Simulation summary

Formula & Space group & Functional & Elastic constant (C24) [GPa] & Elastic constant (C25) [GPa] & Elastic constant (C26) [GPa] & Elastic constant (C34) [GPa] & Elastic constant (C35) [GPa] & Elastic constant (C36) [GPa] \\
\hline
C$_7$H$_5$N$_3$O$_2$ & P$\bar{1}$ & r2SCAN+rVV10 & 2.0 & 1.4 & 3.7 & 17.2 & 8.3 & 9.5 \\